Simulation summary

Crystal	System	Functional	Remark	min. d(Nb–O), adsorbate Nb to surface O [Å]	Shortest donor-H-to-acceptor distance in O-H···Cl hydrogen bonds from the surface [Å]	Maximum adsorption-induced Nb–Cl bond length change [Å]
NbCl5 adsorbed on α-cristobalite SiO2(101) with 2.4 × 10¹⁴ OSiMe3 and 2.4 × 10¹⁴ OH per cm²	not dissociated, surface concentration 0.61E14 cm-2	r²SCAN+rVV10	distant slab atoms move, so it may depend on the cell's size; one of several forms of this termination	2.33	2.45	0.090